At the PBEsol level, Cd2 S1 Se2 Zn1 (No. 156) (remark: without LO-TO splitting) shows a maximum zone-center phonon frequency (no LO-TO splitting) of 228 cm-1.
At the rVV10 level, BiSbS2Te (Cm) shows a volume per atom of 28.7 Å³ per atom.
At the r2SCAN level, Al1 Ga1 Hg1 Se4 (No. 82) shows a relative permittivity εr (electronic contribution, averaged over directions) of 6.842 and a long-wavelength refractive index n∞ averaged over polarisation directions of 2.616.
According to PBEsol, Ca1 O3 V1 (No. 63) (remark: without LO-TO splitting) has a maximum zone-center phonon frequency (no LO-TO splitting) of 928 cm-1.
According to LDA, SrHfO3 (R-3c) has a calculated Eg of 4.20 eV. In the lab, SrHfO3 (cubic perovskite, Pm-3m) shows a band gap of 6.1 eV.
At the PBEsol level, C1 Ti1 W1 (No. 109) shows a volume per atom of 12.3 Å³ per atom.
According to PBEsol, Mo2 Ni1 Pt3 (No. 187) has a bulk modulus B of 274 GPa.
At the HSE06 level, ordered Mg0.25Zn0.75S0.5Te0.5 (No. 38) shows a formation energy per atom of -0.84 eV atom⁻¹.